Computed values

Compound & Symmetry & Case & Theory & Remark & Result \\
\hline
pyrite-type AuSb2(001) & - & film 10.0 angstroms in thickness & DFT-PBE & - & density of electronic states g(E) within roughly 0.2 eV on either side of the Fermi level 0.355 states/eV per atom \\
PdNi(11-20) & R-3m, #166 & film 4.0 angstroms in thickness & DFT-PBE & - & density of electronic states g(E) within roughly 0.2 eV on either side of the Fermi level 1.743 states/eV per atom; spin polarisation near the Fermi level -72.39 %; largest on-site spin moment 0.909 μB \\
Mo5As4(110) & I4/m, #87 & film 6.8 angstroms in thickness & DFT-PBE & - & density of electronic states g(E) within roughly 0.2 eV on either side of the Fermi level 0.883 states/eV per atom \\
Fe5Ni2 & C2/m & (100) surface, 8.2 Å film & DFT-r2SCAN & - & density of electronic states g(E) within roughly 0.2 eV on either side of the Fermi level 0.816 states/eV per atom; spin polarisation near the Fermi level -68.07 %; largest on-site spin moment 2.896 μB \\
NaCl-type LuS(110) & - & film 7.5 angstroms in thickness & PBE+D3(BJ) & - & density of electronic states g(E) within roughly 0.2 eV on either side of the Fermi level 0.455 states/eV per atom \\
HfTe2 & P-3m1 & sheet, 2 layers & optB88-vdW & - & density of electronic states g(E) within roughly 0.2 eV on either side of the Fermi level 0.266 states/eV per atom \\
ZrGe(010) & Pnma, #62 & film 5.9 angstroms in thickness & DFT-PBE & - & density of electronic states g(E) within roughly 0.2 eV on either side of the Fermi level 0.394 states/eV per atom \\
Th3Si2 & P4/mbm & (101) surface, 3.6 Å film & DFT-r2SCAN & - & density of electronic states g(E) within roughly 0.2 eV on either side of the Fermi level 1.221 states/eV per atom \\
AlVSe2Te2 & Pm, #6 & - & PBE+D3(BJ) & - & density of electronic states g(E) within roughly 0.2 eV on either side of the Fermi level 0.518 states/eV per atom; spin polarisation near the Fermi level 34.06 %; largest on-site spin moment 1.101 μB \\
MoGeSi & Cmmm, #65 & - & DFT-PBEsol & - & density of electronic states g(E) within roughly 0.2 eV on either side of the Fermi level 0.150 states/eV per atom \\
Ti2MoSi6 & C222, #21 & - & DFT-r2SCAN & - & density of electronic states g(E) within roughly 0.2 eV on either side of the Fermi level 0.272 states/eV per atom \\
TiTaGe2Si2 & C2 & (100) surface, 4.3 Å film & DFT-r2SCAN & - & density of electronic states g(E) within roughly 0.2 eV on either side of the Fermi level 0.376 states/eV per atom \\
Co4HfZrSi4(010) & C2/m, #12 & film 5.5 angstroms in thickness & DFT-PBEsol & - & density of electronic states g(E) within roughly 0.2 eV on either side of the Fermi level 1.007 states/eV per atom \\
Co3Fe & Pm-3m, #221 & - & DFT-PBEsol & doubtful & density of electronic states g(E) within roughly 0.2 eV on either side of the Fermi level 1.010 states/eV per atom \\
Nb5CN4(110) & I4/m, #87 & film 4.9 angstroms in thickness & DFT-r2SCAN & - & density of electronic states g(E) within roughly 0.2 eV on either side of the Fermi level 0.451 states/eV per atom \\
LiNb2O5(010) & Pmmn, #59 & film 12.1 angstroms in thickness & DFT-PBEsol & - & density of electronic states g(E) within roughly 0.2 eV on either side of the Fermi level 0.219 states/eV per atom \\